First-principles data

Crystal & Case & Method & Remark & Area-normalised count of contacts from film hafnium to electrode tungsten [per nm²] & Shortest distance from a film hafnium atom to an electrode tungsten atom [Å] & Mean interfacial bond length between film Hf and electrode W [Å] \\
\hline
a shorted capacitor of polar (Pca21) Hf0.5Zr0.5O2 (001) between W(110) electrodes & 8 cation planes thick, ordered alloy, bcc W strained to fit the film, abrupt single-domain model, polarization counted from cubic fluorite, with 1 O removed for each outermost cation at its top interface, polarized toward the top interface, at the interface that the polarization points away from & r²SCAN+rVV10 & not checked against measurements & 15.1 & 2.92 & 3.49 \\